First-principles data

zinc-blende gallium monoarsenide, complex formed by O at the As position and a Ga-site vacancy, charge -1, spin 1/2, about Cs symmetry, nucleus: As with 4 Ga at 2.45 to 2.47 Å, 4.16 Å from the atom with the most spin, mean of 2 alike, the higher in isotropic coupling's size of 2 such
functional: DD-PBE0 on HSE06 geometries
remark: rough, as it's sensitive to the k-mesh
quadrupole coupling constant e²qQ/h of ⁷⁵As: -6.31 MHz

α-quartz SiO2 (P3221), Al on Si's site next to As on Si's site, charge -1, spin 1/2, about C1 symmetry, nucleus: As with 4 O at 1.69 to 1.85 Å, part of the defect and with the most spin
functional: PBEsol on HSE06 geometries
remark: this charge is never the stable one
quadrupole coupling constant e²qQ/h of ⁷⁵As: -102 MHz
net spin within the atom's Voronoi cell: 0.378 electrons